| Compound | System | Theory | Remark | Result |
|---|---|---|---|---|
| TiO2 in its rutile form | (110) film strained 25% of the way to the lattice of WO2, space group Imma, the ideal rutile cell's axes a ≤ b, single domain at 0 K and fixed strain | PBEsol | the same calculation in r2SCAN+rVV10 missed its lab check; undoped rutile TiO2 comes out much too soft | mean zero-frequency dielectric permittivity ε(0) 207; static ε_r perpendicular to the film surface 170; static dielectric tensor component ε_aa 152; static κ along the b axis 152; static ε_r along c 318 |
| lanthanum-doped tetragonal HfO2 (space group P42/nmc) with La on 6.25% of its cation sites and compensating vacancies on 1.56% of its O sites | in-plane cell vectors of the polar phase's (111) plane scaled by -2% biaxial strain, own orientation of lowest energy, one special quasi-random Hf30La2O63 cell | r²SCAN | the same calculation in r2SCAN+rVV10 missed its lab check; the tetragonal cell is distorted, and is tetragonal only on average | mean strain-clamped static permittivity, electronic plus ionic 28.5; static relative permittivity perpendicular to the film plane, strain held fixed, 4-fold axis inclined about 55° to the normal 32.8; ε_min^S (static, smallest principal value) 23.4; ε_2^S (static, ε_1^S ≤ ε_2^S ≤ ε_3^S, principal values) 26.8; highest principal static relative permittivity at constant strain 35.4 |